DFT results

HSE06 + SOC predicts that free carriers (electrons) in Ba₃Te₂Se (P3̄m1) has a Seebeck coefficient S at T = 900 K and doping concentration 1e+18 cm⁻³ of -631 μV K⁻¹, a Seebeck coefficient S at T = 900 K and doping concentration 1e+19 cm⁻³ of -433 μV K⁻¹, a Seebeck coefficient S at T = 900 K and doping concentration 1e+20 cm⁻³ of -240 μV K⁻¹ and a Seebeck coefficient S at T = 900 K and doping concentration 1e+21 cm⁻³ of -78 μV K⁻¹.